Al7In2 (No. 162)
functional: SevenNet-0 (machine-learned potential)
remark: without LO-TO splitting
highest zone-center phonon: 238 cm⁻¹

Ga2Sc6N (No. 225)
functional: DFT-PBEsol
remark: without LO-TO splitting
highest zone-center phonon: 525 cm⁻¹

Ga3ZnCo4 (No. 123)
functional: DFT-PBEsol
remark: without LO-TO splitting
highest zone-center phonon: 276 cm⁻¹

InFe2Se2 (No. 139)
functional: PET-OMat-S (machine-learned potential)
remark: without LO-TO splitting
highest zone-center phonon: 240 cm⁻¹

Zr2I5Cl (No. 38)
functional: rVV10
remark: without LO-TO splitting
highest zone-center phonon: 272 cm⁻¹

Ni2Sc (No. 227), at a pressure of 10 GPa
functional: PET-MAD-S 1.6 (machine-learned potential)
remark: without LO-TO splitting
highest zone-center phonon: 377 cm⁻¹

V2Ti2C3 (No. 12)
functional: PET-MAD-S 1.6 (machine-learned potential)
remark: without LO-TO splitting
highest zone-center phonon: 686 cm⁻¹

Li3GaTe4 (I-42m)
functional: PET-OMat-S (machine-learned potential)
remark: without LO-TO splitting
highest zone-center phonon: 382 cm⁻¹

CdGa2GeAs4 (I-42m)
functional: DFT-PBEsol
remark: without LO-TO splitting
highest zone-center phonon: 268 cm⁻¹

SnGaPt2 (No. 43)
functional: MACE-MPA-0 (machine-learned potential)
remark: without LO-TO splitting
highest zone-center phonon: 186 cm⁻¹

thortveitite-type manganese(II) pyrovanadate, -1.6% (001) biaxial strain
functional: GAM
remark: without LO-TO splitting
highest zone-center phonon: 841 cm⁻¹

Cu3Ti5 (No. 123)
functional: DFT-r2SCAN
remark: without LO-TO splitting
highest zone-center phonon: 296 cm⁻¹

C12H6Se6 (C2/c), at 8 GPa
functional: PET-OMat-S+D3(BJ) (machine-learned potential)
remark: without LO-TO splitting
highest zone-center phonon: 3207 cm⁻¹

elemental ruthenium, -0.8% (0001) biaxial strain
functional: DFT-r2SCAN
remark: without LO-TO splitting
highest zone-center phonon: 257 cm⁻¹

FePtNiSi3 (Pmm2)
functional: PET-OMat-S (machine-learned potential)
remark: without LO-TO splitting
highest zone-center phonon: 382 cm⁻¹

GaTi5 (No. 65)
functional: MACE-MPA-0 (machine-learned potential)
remark: without LO-TO splitting
highest zone-center phonon: 198 cm⁻¹

Hg3SeTe2 (No. 119)
functional: PET-MAD-S 1.6 (machine-learned potential)
remark: without LO-TO splitting
highest zone-center phonon: 143 cm⁻¹

Y4Ag2ZnGa (R-3m)
functional: PET-OMat-S (machine-learned potential)
remark: without LO-TO splitting
highest zone-center phonon: 145 cm⁻¹

C10H2Cl2O2S2 (No. 14), at a pressure of 6 GPa
functional: r²SCAN+D3(BJ)
remark: without LO-TO splitting
highest zone-center phonon: 3305 cm⁻¹

In2Y6CN (No. 123)
functional: SevenNet-0 (machine-learned potential)
remark: without LO-TO splitting
highest zone-center phonon: 440 cm⁻¹

Ni4CoPt (No. 47)
functional: MACE-MPA-0 (machine-learned potential)
remark: without LO-TO splitting
highest zone-center phonon: 248 cm⁻¹

Al4NP2As (No. 25)
functional: SevenNet-l3i5 (machine-learned potential)
remark: without LO-TO splitting
highest zone-center phonon: 471 cm⁻¹

SnGaF5 (Immm)
functional: SevenNet-l3i5 (machine-learned potential)
remark: without LO-TO splitting
highest zone-center phonon: 509 cm⁻¹

ZnCu2Rh2 (No. 166)
functional: DFT-PBEsol
remark: without LO-TO splitting
highest zone-center phonon: 250 cm⁻¹

Fe2Al2Si (P-3m1)
functional: DFT-HSE06
remark: without LO-TO splitting
highest zone-center phonon: 409 cm⁻¹

Li3BiS4 (I4/mmm)
functional: PET-MAD-S 1.6 (machine-learned potential)
remark: without LO-TO splitting
highest zone-center phonon: 271 cm⁻¹

Li2CdSi (Fm-3m)
functional: DFT (LDA)
remark: without LO-TO splitting
highest zone-center phonon: 391 cm⁻¹

Zr2Se3 (No. 148)
functional: PET-MAD-S 1.6 (machine-learned potential)
remark: without LO-TO splitting
highest zone-center phonon: 250 cm⁻¹

cesium hexafluorostannate(IV) (No. 225)
functional: DFT-PBEsol
remark: without LO-TO splitting
highest zone-center phonon: 540 cm⁻¹

HgMgS2 (No. 156)
functional: DFT-r2SCAN
remark: without LO-TO splitting
highest zone-center phonon: 326 cm⁻¹

Pd7Ta (No. 225)
functional: EAM (force field)
remark: without LO-TO splitting
highest zone-center phonon: 209 cm⁻¹

AlMn3Nb2 (No. 65)
functional: PET-OMat-S (machine-learned potential)
remark: without LO-TO splitting
highest zone-center phonon: 346 cm⁻¹